Calculated properties

r²SCAN+rVV10 with HSE06 band edges predicts that Ba2OSe [#31] has an n-type doping limit below the CBM of -0.58 eV.